gas-phase dissociative ionization e⁻ + SiH3(iPr) → SiH3⁺ + iPr + 2 e⁻ by PBE0-D3(BJ)//ωB97X-D3(BJ) (remark: not checked against measurements) => minimum energy thermochemically required for the reaction at 0 K 11.46 eV
wurtzite aluminium nitride, nearest-neighbor Si_Al–V_Al pair, charge -2, atom: Si with 4 N at 1.68 to 1.81 Å, part of the defect by r²SCAN ΔSCF (remark: such values missed their lab check; the frozen core may make Si's shifts 10 to 20% too large) => Si 2p XPS chemical shift vs. Si on the Al site (q = +1) -1.77 eV, Si 2p BE shift due to initial-state effects, relative to the Si-on-Al defect at q = +1 -1.78 eV, final-state component of the Si 2p CLS (vs. Si_Al with q = +1) 0.01 eV